DFT results

Within DFT-r2SCAN, hexagonal Sc3Pd2Al4 (space group P-6) is found to have a N(E) within ~0.2 eV of E_F of 0.344 states/eV per atom.